B2GP-PLYP-D3(BJ)//ωB97X-D3(BJ) gives the gas-phase dissociative ionization e⁻ + TaCl4(OMe) → TaCl4⁺ + OCH3 + 2 e⁻ (remark: not checked against measurements) a 0 K thermochemical threshold energy of 11.28 eV. r²SCAN+rVV10 on rev-vdW-DF2 geometries gives one Cd atom on free-standing monolayer 1H-TaS2 with two S vacancies, one in each face and as close as they can be (remark: this method missed its lab check; noisy, as this method makes the sheet falsely magnetic) an adsorption energy at the most stable site, relative to the isolated atom (positive = bound) of 1.75 eV, a saddle-point energy for passing through, measured from the free-atom limit of 0.56 eV, an energy of the lowest-energy site referenced to the adatom on the pristine sheet of -1.13 eV and an energy of the penetration transition state referenced to the adatom on the pristine sheet of 1.18 eV. PBEsol + non-self-consistent spin-orbit coupling gives an isolated [110] nanowire with a diameter of 0.98 nm, made of cubic Pt [Fm-3m] (14 atoms per period) a g(EF), electronic density of states per atom at the Fermi level of 1.94 states/(eV atom). rev-vdW-DF2 gives O interstitial within a freestanding 2H-MoSe2 monolayer a favoured charge state q for EF in the middle of the gap of 0.00 e. r²SCAN + transition-state theory gives missing oxygen atom in a low-density amorphous InGaZnO4 network of 4.75 g/cm³ (168-atom supercell, sample 4) (remark: a learned potential made the glass; not checked against measurements; corrected for the glass's own relaxation) an Arrhenius Ea of defect diffusivity D, charge +2, 100–400 °C of 1.30 eV and a log10 of the frequency factor D0 for diffusion in cm²/s, charge +2, 100–400 °C of -1.2. RPBE predicts that hcp Os (30-34)[1-210] symmetric tilt grain boundary (remark: the same calculation in r2SCAN missed its lab check) has a grain-boundary energy, γGB of 2.150 J m-2. ωB97M-V/C-PCM//B3LYP-D4 predicts that the aqueous cleavage of the Si-N bond of Si(OH)3-NHSiH3 (a cluster model of silicon nitride) by F⁻ (3 further explicit waters, etchant at 1 mol/L, associative path) (remark: this method missed its lab check; ωB97M-V's Si-N barriers are far below those from measured etch rates) has a Gibbs free energy barrier at 25 °C (largest rise from the reactants or any preceding minimum) of 61.1 kJ/mol and a log₁₀(k_TST/s⁻¹) per bond (25 °C, [etchant] = 1 M) of 2.1. r²SCAN-D4//ωB97X-D3(BJ) gives the removal of one iodine atom from an isolated GaHI2 molecule to leave GaHI (remark: not checked against measurements) a bond cleavage energy at 0 K of 2.99 eV. r²SCAN-D4//ωB97X-D3(BJ) predicts that gaseous Re(O)H (name: hydridooxorhenium) (remark: not checked against measurements; a ground state's spin is unsure) has a VIE of 8.73 eV, an adiabatic ionization energy of 8.63 eV, an EA_v of 1.21 eV and an adiabatic electron affinity (AEA) of 1.29 eV. scalar-relativistic CCSD(T) predicts that a free pair of neutral beryllium and vanadium atoms (unrestricted formalism, lowest electronic state obtained) (remark: unlike r2SCAN's) has a Nα − Nβ at R = 0.2 Å of 3, a Nα − Nβ at R = 1.3 Å of 1 and a Nα − Nβ at R = 1.5 Å of 3. r²SCAN+rVV10 gives the reaction PH2C(CH3)3(g) → PHC(CH3)3* + H* (dissociative adsorption) at two bonded surface atoms (bare Si and bare Si) on otherwise H-covered Si(110) (1.25 nm² cell) (remark: not checked against measurements) an adsorption energy of the reactant before it reacts (negative values mean binding) of -1.57 eV and a reaction energy from separated reactants to product of -2.19 eV. B2GP-PLYP-D3(BJ)//ωB97X-D3(BJ) gives the gas-phase dissociative ionization e⁻ + Pt(CO)2(NCMe) → Pt(CO)(NCMe)⁺ + CO + 2 e⁻ (NCMe: acetonitrile) (remark: not checked against measurements) a 0 K thermochemical threshold energy of 8.70 eV. r²SCAN-D4//ωB97X-D3(BJ) predicts that gaseous Zr(MeCp)Me⁻ (quartet, anion of: methyl(methylcyclopentadienyl)zirconium) (remark: a ground state's spin is unsure) has an electronic energy of the doublet relative to the quartet of 0.08 eV. r²SCAN with HSE06 band edges predicts that an interstitial Pd atom in bixbyite In2O3 [Ia-3] (under the most favourable growth conditions for the dopant, Δμ_Pd = 0 eV relative to the elemental phase) (remark: a lower state may be missing; not checked against measurements) has a charge-state +2 formation energy (EF at the VB maximum) of -0.67 eV, a charge-state +1 formation energy (EF at the VB maximum) of 1.34 eV, a charge-state 0 formation energy (EF at the VB maximum) of 3.88 eV and a formation energy (EF = Eg/2) of 1.94 eV. r²SCAN+rVV10 predicts that polar orthorhombic (Pca21) Hf0.5Zr0.5O2 with Y on 6.25% of the cation sites, Ti on 3.12% of the cation sites and compensating vacancies on 1.56% of the O sites (stress-free, one quasi-random Zr15Hf14Y2TiO63 cell) (remark: not checked against measurements) has a mean electronic dielectric constant of 4.87. transition-state theory on rev-vdW-DF2//r²SCAN+rVV10 predicts that the reaction [CH2O]* + Mo(PhEt)2 → [CH2O]Mo(PhEt)* + PhEt (Mo(PhEt)2 = bis(ethylbenzene)molybdenum) at a full inhibitor layer of trimethoxy(propyl)silane (bound by Si(nPr)(OMe)3 → SiC5H13O2* + CH2O* + ½ H2; 2.0 per nm²) on bare W(110) (1.48 nm² cell, gas at 10 Pa) (remark: not checked against measurements; from a constrained structure, not a true saddle; the true top may be higher; with estimated vibrations) has a log k (base 10, k in s⁻¹) for the surface reaction from the adsorbed state at 250 °C of -7.8. detailed balance with unit sticking on optB88-vdW//rev-vdW-DF2 predicts that cyclo[CH2CH2CH2CH2CH2] adsorbed on Ni(111) (remark: the same calculation in rev-vdW-DF2 missed its lab check on binding energies) has a lg(k_des/s⁻¹) at T = 200 °C of 9.3, a lg(k_des/s⁻¹) at T = 300 °C of 10.4 and a lg(k_des/s⁻¹) at T = 400 °C of 11.1. DD-PBE0 gives interstitial hydrogen in amorphous indium zinc oxide (In:Zn = 1:3) (remark: a learned potential made the glass; not checked against measurements) a standard deviation over sites of the lowest single-hop barrier for proton transfer to another O, charge +1 of 0.24 eV. r2SCAN gives polar orthorhombic (Pca21) ZrO2 with Lu on 6.25% of the cation sites and Nb on 6.25% of the cation sites (mechanically free, single SQS configuration Zr28Lu2Nb2O64, uniform polarization flip, spacer layers turn polar and polar layers turn into spacers) (remark: not checked against measurements) a ΔE(reversed − initial), same dopant site occupancy of -1.0 meV per formula unit and a ½ΔP on switching, c-axis component of 51.6 μC/cm². ωB97X-D3(BJ) predicts that the transition state of the gas-phase oxidative addition Ru(dmbd)(CO)2 + SiH2Cl2 → Ru(SiH2Cl)(dmbd)Cl(CO)2 (singlet path; dmbd: 2,3-dimethylbutadiene) has an imaginary frequency ν‡ (absolute value) of 189 cm⁻¹ and a Hirshfeld fragment charge (first reactant) of 0.09 e. PBE0-D3(BJ)//ωB97X-D3(BJ) gives gaseous SiCl2Br (name: bromodichlorosilyl radical) (remark: not checked against measurements) a VIE of 9.02 eV, an EA_v of 1.90 eV, an adiabatic electron affinity (AEA) of 2.87 eV and a VDE (anion) of 3.65 eV. r²SCAN+rVV10 gives an unsupported 8-cation-layer ZrO2 (110) slab cleaved from the cubic Fm-3m phase (clean surface) (remark: this method missed its lab check; the film left that phase as it relaxed, and what it became depends on the search) a cation interlayer relaxation Δd_1,2 vs. bulk (counted from the surface inward, top and bottom averaged) of -29.2 %, a cation interlayer relaxation Δd_2,3 vs. bulk (counted from the surface inward, top and bottom averaged) of 29.0 %, a cation interlayer relaxation Δd_3,4 vs. bulk (counted from the surface inward, top and bottom averaged) of -15.4 % and a cation interlayer relaxation Δd_4,5 vs. bulk (counted from the surface inward, top and bottom averaged) of 16.1 %. HSE06 gives a complex of a N atom occupying an O lattice site and an Al atom occupying a Hf lattice site in ferroelectric orthorhombic HfO2 (most stable geometry for each charge state) (remark: the supercell may bias an open shell's anisotropy; not checked against measurements) a lowest eigenvalue of the elastic dipole tensor in charge state -1, with the Fermi level at the VBM (positive for lattice expansion) of -4.9 eV, an intermediate principal component of the defect elastic dipole in charge state -1, Fermi energy at the valence-band maximum, positive for a defect that expands the host of -2.9 eV and a largest principal value of the elastic dipole tensor in charge state -1 with the Fermi level at the VBM (positive for lattice expansion) of 4.2 eV. r²SCAN+rVV10 gives ML α-In2Se3 (biaxial strain: -4%, starting geometry for relaxation: polar, metal coordination: 4 (bottom), 6 (top)) (remark: not checked against measurements; another form is lower than the polar one) a calculated VBM–CBM gap of 1.2 eV. r2SCAN gives a Si dangling bond (backed by three O) with added SH near the interface of SiO2 on the polar faces of 4H-SiC (4.6 Å into the amorphous SiO2 from interface 1, the Si face, (0001), of 4H-SiC against SiO2) (remark: one site in one model; the site was built around H, so may be tight; a lower structure may be missing; not checked against measurements) a passivation reaction energy (negative if exothermic) exchanging atoms with orthorhombic S8 and H2 molecules (Fermi level at mid-gap of 4H-SiC) of -2.15 eV and a passivation reaction energy (negative if exothermic) from H2S, releasing 1/2 H2 (Fermi level at mid-gap of 4H-SiC) of -1.87 eV. optB88-vdW//rev-vdW-DF2 gives CH2C(O)CHC(CH2)O(ads) → CH2C(O)CHC(CH)O(ads) + H(ads) on the Ru(0001) surface (remark: the same calculation in rev-vdW-DF2 missed its lab check) an intrinsic activation energy of the surface step, from the adsorbed reactant of 1.09 eV. PBEsol on HSE06 geometries predicts that B on C's site next to B on Si's site in 4H-SiC [P63mc] (4H polytype, charge -1, spin 1/2, on the hexagonal site of Si and the quasi-cubic site of C, about Cs symmetry, nucleus: Si with 3 C at 1.89 to 1.91 Å and 1 B at 1.94 Å, 1.94 Å from the atom with the most spin) (remark: the isotropic part lacks core polarization) has an isotropic hyperfine interaction with the ²⁹Si nucleus of 11.5 MHz and an anisotropic part b of the silicon-29 hyperfine interaction (where A∥ = a + 2b) of -0.53 MHz. PBEsol on HSE06 geometries predicts that a complex of a vacancy on the Si sublattice and a vacancy on the O sublattice in zircon-type HfSiO4 (charge -3, spin 1/2, about Cs symmetry, nucleus: Si with 4 O at 1.63 Å, 2.93 Å from the atom with the most spin) (remark: the isotropic part lacks core polarization) has an isotropic hyperfine interaction with the ²⁹Si nucleus of -54.2 MHz and an anisotropic part b of the silicon-29 hyperfine interaction (where A∥ = a + 2b) of -0.72 MHz. PBE0-D3(BJ) gives the gas-phase reaction SnF4(NH2Me) → SnF4 + MeNH2 a Sn-N bond length to the leaving ligand in the reactant of 2.246 angstrom, a total Wiberg-Mayer bond order to the leaving ligand of 0.40, an inverse compliance constant of the breaking bond of 117 N/m, a sum of Bader atomic charges over the leaving ligand in the reactant of 0.20 e and an electronic bond dissociation energy without fragment relaxation of 182 kJ/mol. transition-state theory on ωB97M-V//r²SCAN+rVV10 predicts that GeCl4 adsorbed on SiOCH, modeled as methylated amorphous SiO2 with 2.8 Si-CH3 and 1.4 OH per nm² (1.45 nm² surface unit cell, gas-phase pressure of 10 Pa) (remark: not checked against measurements; one patch of a glass that a learned potential made; the slab may have a lower form) has a log10 θ_mol,eq (fractional, non-reactive) at 250 °C of -7.7. RPBE gives interstitial H at the asymmetric 52.2° grain boundary (3 -4 0)/(2 -11 10) (Σ75) in bcc Mo (site ranked 107 of 210 from the most stable by a learned potential, 0.67 solute atoms per nm²) (remark: not checked against measurements) a solute segregation energy with respect to the most stable solute site in bulk Mo (negative for attraction) of -0.21 eV. r2SCAN gives zinc blende GaN with Sc on 37.5% of the cation sites (stress-free, one quasi-random Ga30Sc18N48 cell) (remark: not checked against measurements) a total energy relative to the wurtzite structure of 65.1 meV per formula unit.